DFT results

Crystal & Space group & System & Method & Remark & Result & expt. \\
\hline
layered LiCoO2 & R-3m & (11-20) surface, 5.6 Å film & DFT-PBE & - & workfunction 4.28 eV & LiCoO2 (R-3m): work function = 4.36 eV (p-type) \\
trigonal S3SnTeTi & P3m1 & substitutional Sb on the Te site (Sb_{Te}), 1-in-4 replacement & PBE+D3(BJ) & - & electronic DOS in a window of about ±0.4 eV centered on the Fermi energy 0.264 states/eV per atom & - \\
Ga3AlAs4 & P3m1 & (11-20) surface, 10.0 Å film & WC & - & E_vac − E_CBM 3.85 eV & - \\
hexagonal N5Nb4Ta & P-6m2 & substitutional C on the N site (C_{N}) (site 1 of 3), 1-in-20 replacement & PET-OMat-S (machine-learned potential) & - & energy of substitution 1.38 eV & - \\
orthorhombic MoNbS4 & Pmmn & - & PBE+D3(BJ) & - & enthalpy of formation -1.08 eV atom⁻¹ & - \\
monoclinic NbSSe5TaW & Cm & - & r²SCAN+D3(BJ)-ATM & doubtful: the average over energy may be far from the value at the Fermi level itself, and can even change the other way & electronic DOS in a window of about ±0.4 eV centered on the Fermi energy 0.315 states/eV per atom & - \\
monoclinic C4Ta2TiV & C2/m & - & DFT-PBEsol & - & lattice parameter a 10.12 Å; b 3.077 Å; lattice constant c 5.328 Å; calculated density 10.34 g/cc; average nearest-neighbour interatomic distance 2.150 Å; conventional unit-cell parameter β 100.1 deg & - \\
TaPbS2 & P63/mmc & (11-20) surface, 8.4 Å film & r²SCAN+SOC & doubtful & electronic DOS in a window of about ±0.2 eV centered on the Fermi energy 0.567 states/eV per atom & - \\